Computed values

Calculations on hexagonal CaPtAl (space group P-62m) with PBEsol yield a bulk modulus of 94 GPa.

With PBEsol, we obtain for the (11-20) face of rhombohedral CoAgCu5 (space group R3m) (5.2 Å thick) (remark: doubtful) a density of states within about 0.2 eV of the Fermi level of 0.554 states/eV per atom and a spin polarisation near the Fermi level of -36.91 %.

Calculations on cubic Mo3Sb (space group Pm-3n) with WC yield a density of states within about 0.4 eV of the Fermi level of 0.711 states/eV per atom.

Calculations on the (110) face of tetragonal Sc3CoIn2 (space group P4/mmm) (4.5 Å thick) with r2SCAN yield a work function of 3.79 eV.